{"formula": "ScTe₈Ti₄", "sg": "R3̄m, No. 166", "xc": "r2SCAN+rVV10", "mean atoms-in-molecules (AIM) basin volume for Sc [Å³]": 11.6, "mean atoms-in-molecules (AIM) basin volume for Ti [Å³]": 11.5, "mean atoms-in-molecules (AIM) basin volume for Te [Å³]": 37.2}
{"formula": "NbPdRu₂", "sg": "P4/mmm, No. 123", "xc": "r2SCAN", "real dielectric function ε1(633 nm)": 1.2, "dielectric loss factor ε″ at 633 nm wavelength": 48}
{"formula": "C₅H₉NO₄", "sg": "Ibam, No. 72", "xc": "r2SCAN+rVV10", "E_above_hull [meV/atom]": 127, "atomisation energy per atom [eV/atom]": 4.58, "ρ_calc [g/cm^3]": 1.47}
{"formula": "La2Pd6Si", "sg": "R-3m", "xc": "r2SCAN", "La 5d PDOS at EF (states/eV/La atom)": 0.55, "La 4f PDOS at EF (states/eV/La atom)": 0.052, "Pd 4d PDOS at EF (states/eV/Pd atom)": 0.15, "Si 3p PDOS at EF (states/eV/Si atom)": 0.46}